Simulation summary

## β-Si3N4 [P63/m], S on N's site, charge -2, spin 1/2, on the N site with 3 Si at a mean 1.74 Å, about C1 symmetry, nucleus: Si with 4 N at 1.71 to 1.75 Å, 3.04 Å from the atom with the most spin
DD-PBE0 on HSE06 geometries results
remark: this charge is never the stable one; the isotropic part lacks core polarization
isotropic HFCC of ²⁹Si: -62.5 MHz
silicon-29 dipolar hyperfine coupling constant (A∥ − A_iso)/2: -3.26 MHz

## Si, carbon–gold defect pair (C_{Si}–Au_{Si}), charge 0, spin 1/2, about Cs symmetry, nucleus: Si with 3 Si at 2.35 Å and 1 Au at 2.52 Å, with the most spin
r2SCAN on HSE06 geometries results
remark: the isotropic part lacks core polarization
isotropic HFCC of ²⁹Si: -184 MHz
silicon-29 dipolar hyperfine coupling constant (A∥ − A_iso)/2: -31.5 MHz

## 4H-SiC [No. 186], vacancy–titanium defect pair (Va_{Si}–Ti_{Si}), 4H polytype, charge -2, spin 1, on the hexagonal site of Si and the quasi-cubic site of Si, about Cs symmetry, nucleus: Si with 4 C at 1.83 to 1.91 Å, 1.83 Å from the atom with the most spin, mean of 2 alike, the 2nd highest in isotropic coupling's size of 3 such
r2SCAN on HSE06 geometries results
remark: the isotropic part lacks core polarization
isotropic HFCC of ²⁹Si: 12.4 MHz
silicon-29 dipolar hyperfine coupling constant (A∥ − A_iso)/2: -0.40 MHz

## alpha-quartz SiO2 [P3221], C on O's site next to P on Si's site, charge +1, spin 1, about C1 symmetry, nucleus: Si with 3 O at 1.60 to 1.61 Å and 1 C at 1.82 Å, 1.82 Å from the atom with the most spin
PBEsol on HSE06 geometries results
remark: the isotropic part lacks core polarization
isotropic HFCC of ²⁹Si: 24.6 MHz
silicon-29 dipolar hyperfine coupling constant (A∥ − A_iso)/2: 1.12 MHz

## sinoite (Si₂N₂O), phosphorus dopant on a silicon site (P_{Si}), charge -2, spin 1/2, about C1 symmetry, nucleus: Si with 1 O at 1.62 Å and 3 N at 1.72 to 1.74 Å, 2.74 Å from the atom with the most spin
HSE results
remark: this charge is never the stable one; the isotropic part lacks core polarization
isotropic HFCC of ²⁹Si: -10.4 MHz
silicon-29 dipolar hyperfine coupling constant (A∥ − A_iso)/2: -0.83 MHz

## zircon-type HfSiO₄, nitrogen dopant on an oxygen site (N_{O}), charge 0, spin 1/2, about Cs symmetry, nucleus: Si with 3 O at 1.62 Å and 1 N at 1.71 Å, 1.71 Å from the atom with the most spin
HSE results
remark: the isotropic part lacks core polarization
isotropic HFCC of ²⁹Si: 34.3 MHz
silicon-29 dipolar hyperfine coupling constant (A∥ − A_iso)/2: 1.06 MHz